Calculated properties

When C16H14N2O [No. 11] is calculated with r2SCAN+rVV10, the 2p-projected electron count per C site in the occupied bands is 2.7, the occupied C 2p band center relative to the valence band maximum is -5.22 eV, the 1s-projected electron count per H site in the occupied bands is 0.7, the occupied H 1s band center relative to the valence band maximum is -5.80 eV, the 2p-projected electron count per O site in the occupied bands is 4.6 and the occupied O 2p band center relative to the valence band maximum is -3.92 eV.
We ran r2SCAN+U on CuTi3Sn2P6O24 [No. 1] and found that its 5p-projected electron count per Sn site in the occupied bands is 0.9, its occupied Sn 5p band center relative to the valence band maximum is -3.07 eV, its 3p-projected electron count per P site in the occupied bands is 1.0, its occupied P 3p band center relative to the valence band maximum is -5.57 eV, its 2p-projected electron count per O site in the occupied bands is 5.0 and its occupied O 2p band center relative to the valence band maximum is -3.34 eV.